The reaction O-H* + Hf(MeCp)2Me2 → O-Hf(MeCp)2Me* + CH4 (Hf(MeCp)2Me2 = dimethylbis(methylcyclopentadienyl)hafnium) at a full inhibitor layer of (dimethylamino)trimethylsilane (bound by SiMe3(NMe2) + H* → SiC3H9* + C2H7N; 2.5 per nm²) on amorphous HfO2 with 6.7 OH/nm² (1.19 nm² periodic slab model) was studied in r²SCAN+rVV10 (remark: a surface atom is drawn up, over an unknown barrier; an unconfirmed saddle; one patch of a glass that a learned potential made), where its Bader charge of the reacting O atom at the transition state equals -1.27 e, its Bader charge of the reacting H atom at the transition state equals 0.44 e, its Bader charge of the reacting Hf atom at the transition state equals 2.21 e and its Bader charge of the reacting C atom at the transition state equals -0.48 e. Within r²SCAN+rVV10, the etch step (*O)SiF3 + CHF3(g) → *OCHF2 + SiF4(g) (CHF3 breaking the last Si-O back bond; once the site has reacted with 1 HF) on amorphous SiO2 with an areal fluorine density of 4.1 atoms/nm² (scission of the 1.61 Å bond at the Si with starting bonds Si-F 1.56, 1.57, 1.57 Å and Si-O 1.61 Å, in-plane cell area 1.45 nm²) (remark: one patch of a glass that a learned potential made; one site of one small amorphous model; the surface is metastable, as it has a lower form; charges from the smooth valence density) is found to have a Bader charge of the reacting O atom at the transition state of -1.55 e, a Bader charge of the reacting Si atom at the transition state of 3.30 e, a Bader charge of the reacting C atom at the transition state of 1.67 e and a Bader charge of the reacting F atom at the transition state of -0.84 e.